monoclinic YSnF7 (P21, No. 4); rev-vdW-DF2; magnetization M 0.00 Bohr magnetons per atom